Simulation summary

[DFT-HSE06] AlSr4SbO8 in C2/m: calculated VBM–CBM gap = 4.1 eV
[DFT-PBEsol] Fe3RuC4 in R3, -2.25% biaxial strain parallel to (11-20) (remark: doubtful: the k-points may have missed a band edge, or a crossing of bands): calculated VBM–CBM gap = 0.2 eV